Calculated properties

an O vacancy with added 2 H near the interface of monoclinic HfO2(001) on amorphous SiO2, 1.5 Å into the monoclinic HfO2 from interface 1 / HSE06 (remark: one site in one model; a metastable level; the passivant doesn't stay bonded at the defect; its depth differs with its charge; this method missed its lab check) / +3/+2 transition energy with respect to the valence-band top of monoclinic HfO2: 1.37 eV